Computed values

low-density non-crystalline InGaZnO4 (mass density 4.75 g/cm³), Zn atom (bonded to 4 O; to 3 O without the defect; 2.33 Å from the defect) at an O vacancy holding one H (charge +1; as H on metal; the missing O was bonded to 2 Ga and 1 Zn; nearest metals Ga at 1.7 Å, Ga at 1.9 Å, Zn at 2.3 Å, Ga at 3.6 Å and In at 3.8 Å)
functional: r2SCAN
remark: not checked against measurements; a learned potential made the glass; without the cell's charged background, about 0.2 eV higher per unit of positive charge; with the core hole its sign may differ
initial-state Zn 1s core-level shift (CLS) from the mean Zn binding energy in the defect-free film: 0.51 eV
initial-state zinc 1s core-electron binding energy minus that of the same atom without the defect: 0.32 eV